First-principles data

1. gas-phase reaction Se(OtBu)2 → Se(OH)(OtBu) + Me2C=CH2: transition-state theory on PBE0-D3(BJ) (remark: not checked against measurements) log10[k∞(200 °C)/s⁻¹] -8.5, log10[k∞(300 °C)/s⁻¹] -4.5, log10[k∞(400 °C)/s⁻¹] -1.7